Formula & Space group & Functional & Result \\
\hline
monoclinic CsAlP$_{2}$SeS$_{6}$ & C2 & r2SCAN+rVV10 & average atomic basin volume of cesium from Bader analysis 37.8 Å3; average atomic basin volume of aluminum from Bader analysis 4.7 Å3; average atomic basin volume of phosphorus from Bader analysis 11.0 Å3; average atomic basin volume of selenium from Bader analysis 28.1 Å3; average atomic basin volume of sulfur from Bader analysis 31.1 Å3 \\
Hf2Rh3In2 & R-3m & DFT-r2SCAN & average atomic basin volume of hafnium from Bader analysis 13.6 Å3; average atomic basin volume of rhodium from Bader analysis 20.6 Å3; average atomic basin volume of indium from Bader analysis 20.3 Å3 \\